reaction Cu(dmap)2* + H* → Cu(dmap)* + Hdmap* on Al-terminated θ-CuAl2(001) precovered with 16.4 H per nm², 1.83 nm² cell, Hdmap: 1-dimethylamino-2-propanol, dmap: 1-dimethylamino-2-propoxide
functional: rev-vdW-DF2
remark: this method missed its lab check on clean surfaces' barriers; the surface itself rearranges; a bond is so stretched that an adsorbate may be little more than its pieces; the layer rearranges into a higher form than its reference, and a lower one may exist; an adsorbed state may be short-lived; it may split as it lands; the barrier may be far too high, as the path may not begin at the reactant's lowest pose; may include a further rebuilding of the surface
activation barrier with respect to the separately adsorbed reactants: 3.13 eV

the reaction NH3* + Cl* → NH2* + HCl* on Rh(211) precovered with 5.6 Cl per nm², 1.07 nm² cell
functional: RPBE//rev-vdW-DF2
remark: the layer rearranges into a higher form than its reference, and a lower one may exist
activation barrier with respect to the separately adsorbed reactants: 1.56 eV
transition-state energy relative to the separately adsorbed products: 0.41 eV

the reaction Ta(CH3O)5(NH)* + H* → Ta(CH3O)4(NH)* + CH3OH* on N-terminated ε-TaN(10-11)
functional: rev-vdW-DF2
remark: this method missed its lab check; a much lower path may exist; further bonds break past the saddle
activation barrier with respect to the separately adsorbed reactants: 2.16 eV

Pt(CH2CHCH2)* + O* → Pt(CH2CCH2)* + OH* on Pt(111)
functional: rev-vdW-DF2
remark: this method missed its lab check
activation barrier with respect to the separately adsorbed reactants: 1.38 eV

reaction MoO2(acac)2* + H* → MoO2(acac)* + Hacac* on Mo(321) precovered with 7.8 H per nm², 1.67 nm² cell, Hacac: acetylacetone (enol), acac: acetylacetonate
functional: rev-vdW-DF2
remark: this method missed its lab check on clean surfaces' barriers; the barrier may be far too high, as the path may not begin at the reactant's lowest pose; DFT didn't follow the whole path
activation barrier with respect to the separately adsorbed reactants: 1.71 eV

the reaction Al(N(CH3)2)2* + RuCl2(CO)3* → Al(N(CH3)2)2Cl* + RuCl(CO)3* on Al/Ru-terminated RuAl(110)
functional: r2SCAN+rVV10//rev-vdW-DF2
remark: the same calculation in rev-vdW-DF2 missed its lab check; the barrier may be too low, as DFT didn't follow the whole path; the slab's lower magnetic state isn't used
activation barrier with respect to the separately adsorbed reactants: 0.43 eV

surface reaction MoO(OH)Br2* + H* → MoOBr2* + H2O* on an Mo/Si-terminated tetragonal MoSi2(110) slab
functional: r2SCAN+rVV10//rev-vdW-DF2
remark: the same calculation in rev-vdW-DF2 missed its lab check; the saddle is only one stage's, and another may be higher; DFT didn't follow the whole path
activation barrier with respect to the separately adsorbed reactants: 1.87 eV

reaction Ir(EtCp)(cod)* + O* → Ir(cyclo[CCH2CH2CHCHCH2CH2CH])(EtCp)* + OH* on Ir(211) precovered with 7.7 O per nm², 1.82 nm² cell, cod: 1,5-cyclooctadiene
functional: optB88-vdW//rev-vdW-DF2
remark: the same calculation in rev-vdW-DF2 missed its lab check on clean surfaces' barriers
activation barrier with respect to the separately adsorbed reactants: 1.56 eV